Calculated properties

B1 TbTe(100) on face-centered cubic Rh(100)
functional: r²SCAN+rVV10
ideal work of separation (W_sep): 2.92 J m⁻²
minimum interfacial distance: 2.58 Å
contact potential Vc: -1.66 eV

I-43m Ca4Al6O13(100) on R-3m Ca2PI(10-14)
functional: r²SCAN+rVV10
ideal work of separation (W_sep): 1.09 J m⁻²
minimum interfacial distance: 2.19 Å
interfacial dipole: -1.35 eV

rock-salt NbN(100) on hexagonal Hf5Al3N(10-10)
functional: r²SCAN+rVV10
ideal work of separation (W_sep): 2.63 J m⁻²
minimum interfacial distance: 1.83 Å
contact potential Vc: -1.68 eV

F-43m GaAs(110) on Fm-3m KBr(110)
functional: r²SCAN+rVV10
ideal work of separation (W_sep): 0.25 J m⁻²
minimum interfacial distance: 2.50 Å
interfacial dipole: 1.21 eV

monoclinic TaSb2(001) on monoclinic As2S3(010)
functional: r²SCAN+rVV10
remark: this method failed a lab check: work of separation
ideal work of separation (W_sep): 2.29 J m⁻²

cubic YB12(100) on tetragonal Nb3Si(100)
functional: r²SCAN+rVV10
ideal work of separation (W_sep): 4.54 J m⁻²
minimum interfacial distance: 2.04 Å
contact potential Vc: 1.34 eV

monoclinic Ba2ZnO3(010) on orthorhombic Rh2S3(100)
functional: r²SCAN+rVV10
ideal work of separation (W_sep): 0.83 J m⁻²
minimum interfacial distance: 2.24 Å
interfacial dipole: -2.78 eV

P63/mmc CuS(0001) on Cmcm Ta3N5(001)
functional: r²SCAN+rVV10
remark: this method failed a lab check: work of separation
ideal work of separation (W_sep): 1.36 J m⁻²

CrSi2-type NbGe2(10-10) on tetragonal AlGaAs2(100) [zincblende (110)]
functional: r²SCAN+rVV10
remark: this method failed a lab check: work of separation
ideal work of separation (W_sep): 1.38 J m⁻²

Sn-terminated Zr2SnC(0001) (211 MAX structure)–Mg(0001) interface
functional: r²SCAN+rVV10
separation work: 1.71 J m⁻²
metal–substrate work of adhesion Wa (not exceeding 2σ_metal): 1.33 J m⁻²
wetting angle θ: 0 degrees
interfacial distance: 2.58 Å

cubic CoSi(110) on delafossite PtCoO2(01-12)
functional: r²SCAN+rVV10
ideal work of separation (W_sep): 2.29 J m⁻²
minimum interfacial distance: 1.76 Å
contact potential Vc: -0.04 eV

cubic ThO2(110) on orthorhombic NiFe2O4(100) [spinel (110)]
functional: r²SCAN+rVV10
ideal work of separation (W_sep): 1.66 J m⁻²
minimum interfacial distance: 1.92 Å
interfacial dipole: -1.99 eV

hexagonal Hf5Al3N(10-10) on L12-ordered CuAu3(110)
functional: r²SCAN+rVV10
ideal work of separation (W_sep): 4.04 J m⁻²
minimum interfacial distance: 2.50 Å
contact potential Vc: -0.17 eV

rhombohedral NaInSe2(10-14) on tetragonal Pb2ZrTiO6(110) [perovskite (100)]
functional: r²SCAN+rVV10
ideal work of separation (W_sep): 1.05 J m⁻²
minimum interfacial distance: 2.42 Å
interfacial dipole: 0.10 eV

P63/mmc Ho(0001) on Cmm2 V2MoO8(010)
functional: r²SCAN+rVV10
remark: this method failed a lab check: work of separation
ideal work of separation (W_sep): 7.70 J m⁻²

cubic ZrO2(111) on cubic LaP(100)
functional: r²SCAN+rVV10
ideal work of separation (W_sep): 0.83 J m⁻²
minimum interfacial distance: 2.33 Å
interfacial dipole: 0.41 eV

In(101) on KCl(001) (rock salt structure)
functional: r²SCAN+rVV10
remark: this method failed a lab check: a work of adhesion's change between two substrates
separation work: 0.25 J m⁻²
metal–substrate work of adhesion Wa (not exceeding 2σ_metal): 0.25 J m⁻²
wetting angle θ: 121 degrees

Ir(111) on Pt-ended PtCoO2(0001) (delafossite structure)
functional: r²SCAN+rVV10
separation work: 5.60 J m⁻²
metal–substrate work of adhesion Wa (not exceeding 2σ_metal): 5.60 J m⁻²
interfacial distance: 2.32 Å

C2/m NbAs2(001) on P-43n Ag3PO4(110)
functional: r²SCAN+rVV10
remark: this method failed a lab check: work of separation
ideal work of separation (W_sep): 2.68 J m⁻²

FeB-type ZrGe(010) on monoclinic Ta2O5(100)
functional: r²SCAN+rVV10
remark: this method failed a lab check: work of separation
ideal work of separation (W_sep): 1.29 J m⁻²

FeB-type ZrGe(010) on hexagonal C(0001)
functional: r²SCAN+rVV10
ideal work of separation (W_sep): 0.48 J m⁻²
minimum interfacial distance: 2.93 Å
contact potential Vc: -0.73 eV

CaF2(111) (fluorite structure)–Sr(111) interface
functional: r²SCAN+rVV10
remark: this method failed a lab check: a work of adhesion's change between two substrates
separation work: 0.28 J m⁻²
metal–substrate work of adhesion Wa (not exceeding 2σ_metal): 0.28 J m⁻²
wetting angle θ: 110 degrees

t-HfO2(101) on monoclinic HgCdO2(100)
functional: r²SCAN+rVV10
ideal work of separation (W_sep): 1.72 J m⁻²
minimum interfacial distance: 2.13 Å
interfacial dipole: 0.88 eV

N-terminated Ta2N(−12−11) (ε-Fe2N structure)–Os(0001) interface
functional: r²SCAN+rVV10
separation work: 4.36 J m⁻²
metal–substrate work of adhesion Wa (not exceeding 2σ_metal): 4.36 J m⁻²
wetting angle θ: 79 degrees
interfacial distance: 1.57 Å

P21/m Bi2In4S9(001) on P21/c LaTaO4(001)
functional: r²SCAN+rVV10
ideal work of separation (W_sep): 0.71 J m⁻²
minimum interfacial distance: 2.16 Å
interfacial dipole: 1.31 eV

tetragonal Ta3B2(100) on hexagonal Ti2AlC(0001)
functional: r²SCAN+rVV10
ideal work of separation (W_sep): 4.43 J m⁻²
minimum interfacial distance: 2.16 Å
contact potential Vc: -0.17 eV

N-terminated TaN(10−12) (tungsten carbide structure)–Al3Sc(111) interface
functional: r²SCAN+rVV10
remark: this method failed its lab check
separation work: 2.76 J m⁻²
metal–substrate work of adhesion Wa (not exceeding 2σ_metal): 2.76 J m⁻²
wetting angle θ: 33 degrees

Cmcm Fe3Al2Si4(001) on P-3m1 HfS2(0001)
functional: r²SCAN+rVV10
remark: this method failed a lab check: work of separation
ideal work of separation (W_sep): 1.33 J m⁻²

orthorhombic Sr2Sn(001) on chalcopyrite MgGeAs2(110)
functional: r²SCAN+rVV10
ideal work of separation (W_sep): 1.22 J m⁻²
minimum interfacial distance: 2.66 Å
interfacial dipole: -1.63 eV

Pnnm Pd2B(010) on I-42d CuInS2(110)
functional: r²SCAN+rVV10
remark: this method failed a lab check: work of separation
ideal work of separation (W_sep): 1.39 J m⁻²

Sn-terminated Ti2SnC(0001) (211 MAX structure)–Al3Sc(111) interface
functional: r²SCAN+rVV10
separation work: 1.82 J m⁻²
metal–substrate work of adhesion Wa (not exceeding 2σ_metal): 1.82 J m⁻²
wetting angle θ: 78 degrees
interfacial distance: 2.63 Å

cubic ZnS(110) on tetragonal PbTiO3(100)
functional: r²SCAN+rVV10
ideal work of separation (W_sep): 0.74 J m⁻²
minimum interfacial distance: 2.04 Å
interfacial dipole: 1.13 eV